Computed values

Formula & Space group & Functional & Result \\
\hline
Cs2Cu2HfTe4 & C222 & r2SCAN+rVV10 & centroid of the occupied Te 5s PDOS (E_VBM = 0) -10.83 eV; Te 5p electron count per atom (filled states) 4.7; centroid of the occupied Te 5p PDOS (E_VBM = 0) -2.28 eV \\
K9InSe7 & P21/c & r2SCAN+rVV10 & centroid of the occupied Se 4p PDOS (E_VBM = 0) -1.02 eV \\
Cs2Sn2Se5 & C2/c & r2SCAN+rVV10 & centroid of the occupied Se 4p PDOS (E_VBM = 0) -1.50 eV \\
K2Cr2PuS6 & C2/m & DFT (r2SCAN) & centroid of the occupied Pu 5f PDOS (E_VBM = 0) -1.06 eV; S 3p electron count per atom (filled states) 4.7; centroid of the occupied S 3p PDOS (E_VBM = 0) -2.61 eV \\
LiUBr2Cl4 & C2 & r2SCAN+rVV10 & centroid of the occupied Cl 3p PDOS (E_VBM = 0) -2.32 eV \\
RbErZnTe3 & Cmcm & r2SCAN+rVV10 & centroid of the occupied Te 5s PDOS (E_VBM = 0) -10.64 eV; Te 5p electron count per atom (filled states) 4.9; centroid of the occupied Te 5p PDOS (E_VBM = 0) -2.02 eV \\
LaAsTe & Pnma & r2SCAN+rVV10 & centroid of the occupied As 4p PDOS (E_VBM = 0) -2.57 eV; Te 5s electron count per atom (filled states) 1.6; centroid of the occupied Te 5s PDOS (E_VBM = 0) -10.72 eV; Te 5p electron count per atom (filled states) 4.4; centroid of the occupied Te 5p PDOS (E_VBM = 0) -2.32 eV \\
Cs2NbIBr5 & I4mm & r2SCAN+rVV10 & centroid of the occupied Br 4p PDOS (E_VBM = 0) -3.28 eV \\
TlCaTiBr6 & C2/c & r2SCAN+U+rVV10 & centroid of the occupied Br 4p PDOS (E_VBM = 0) -2.41 eV \\
HgAlSeBr & P3m1 & r2SCAN+rVV10 & centroid of the occupied Br 4p PDOS (E_VBM = 0) -2.68 eV \\
CsTlFeBr4 & P21/m & r2SCAN+U+rVV10 & centroid of the occupied Fe 3d PDOS (E_VBM = 0) -3.69 eV; Br 4p electron count per atom (filled states) 5.6; centroid of the occupied Br 4p PDOS (E_VBM = 0) -2.00 eV \\
Tl2Te3 & C2/c & r2SCAN+rVV10 & centroid of the occupied Te 5p PDOS (E_VBM = 0) -2.27 eV \\
HgGa2Br6 & C2/c & r2SCAN+rVV10 & centroid of the occupied Br 4p PDOS (E_VBM = 0) -3.96 eV \\
K2SnBr6 & P4/mnc & r2SCAN+rVV10 & centroid of the occupied Br 4p PDOS (E_VBM = 0) -1.27 eV \\
AgZnPS4 & I-4 & DFT (r2SCAN) & centroid of the occupied S 3p PDOS (E_VBM = 0) -2.95 eV \\
SrCdSn2Cl8 & P-1 & r2SCAN+rVV10 & centroid of the occupied Cl 3p PDOS (E_VBM = 0) -2.45 eV \\
Ba3GdTiS6 & R-3c & r2SCAN+rVV10 & centroid of the occupied Ti 3d PDOS (E_VBM = 0) -2.70 eV; S 3p electron count per atom (filled states) 5.1; centroid of the occupied S 3p PDOS (E_VBM = 0) -3.04 eV \\
KMgPuBr6 & P-31c & r2SCAN+U & centroid of the occupied Br 4p PDOS (E_VBM = 0) -2.05 eV \\
Ba5In4Po4S7 & Imm2 & r2SCAN+rVV10 & centroid of the occupied Po 6p PDOS (E_VBM = 0) -1.80 eV; S 3p electron count per atom (filled states) 5.1; centroid of the occupied S 3p PDOS (E_VBM = 0) -2.24 eV \\
Cs2CaCe2S6 & C2/m & r2SCAN+rVV10 & centroid of the occupied S 3p PDOS (E_VBM = 0) -1.01 eV \\
Rb3KCe2Se6 & C2/m & r2SCAN+rVV10 & centroid of the occupied Ce 4f PDOS (E_VBM = 0) -0.70 eV; Se 4p electron count per atom (filled states) 4.8; centroid of the occupied Se 4p PDOS (E_VBM = 0) -1.22 eV \\
Tl2Cr2AsS6 & C2/m & DFT (r2SCAN) & centroid of the occupied As 4s PDOS (E_VBM = 0) -10.64 eV; As 4p electron count per atom (filled states) 2.6; S 3p electron count per atom (filled states) 4.6; centroid of the occupied S 3p PDOS (E_VBM = 0) -2.93 eV \\
Cs2PaSe3 & C2/m & r2SCAN+rVV10 & centroid of the occupied Se 4p PDOS (E_VBM = 0) -2.66 eV \\
BaYAuSe2S & Cmcm & r2SCAN+rVV10 & centroid of the occupied Se 4p PDOS (E_VBM = 0) -2.48 eV; S 3p electron count per atom (filled states) 4.9; centroid of the occupied S 3p PDOS (E_VBM = 0) -3.29 eV \\
Cs2PbCd2Te4 & C2/m & r2SCAN+rVV10 & centroid of the occupied Cd 4d PDOS (E_VBM = 0) -8.58 eV; Te 5s electron count per atom (filled states) 1.9; centroid of the occupied Te 5s PDOS (E_VBM = 0) -10.45 eV; Te 5p electron count per atom (filled states) 5.0; centroid of the occupied Te 5p PDOS (E_VBM = 0) -1.71 eV \\
K2MnTiS4 & Fddd & r2SCAN+rVV10 & centroid of the occupied S 3p PDOS (E_VBM = 0) -2.60 eV \\
KGeBr3 & Pna21 & r2SCAN+rVV10 & centroid of the occupied Br 4p PDOS (E_VBM = 0) -2.74 eV \\
KCdPaCl6 & P-31c & r2SCAN+rVV10 & centroid of the occupied Pa 5f PDOS (E_VBM = 0) -1.77 eV; Cl 3p electron count per atom (filled states) 5.4; centroid of the occupied Cl 3p PDOS (E_VBM = 0) -4.64 eV \\
Rb2LiInP2 & Ibam & r2SCAN+rVV10 & centroid of the occupied P 3p PDOS (E_VBM = 0) -1.48 eV \\
chalcopyrite ZnGeP2 & I-42d & DFT (r2SCAN) & centroid of the occupied P 3p PDOS (E_VBM = 0) -3.22 eV \\
K2UI2Br4 & C2/m & r2SCAN+U & centroid of the occupied I 5p PDOS (E_VBM = 0) -1.08 eV; Br 4p electron count per atom (filled states) 5.4; centroid of the occupied Br 4p PDOS (E_VBM = 0) -1.98 eV \\
LuSI & Pmmn & r2SCAN+rVV10 & centroid of the occupied I 5p PDOS (E_VBM = 0) -1.39 eV \\